First-principles data

cubic Zn-Cl boracite (zinc chloroborate)
functional: HSE
calculated min. direct gap: 6.85 eV
calculated energy gap including spin-orbit interaction: 6.82 eV

TaVO4 [I4_1md, tetragonal]
functional: HSE
calculated min. direct gap: 2.85 eV
calculated energy gap including spin-orbit interaction: 2.81 eV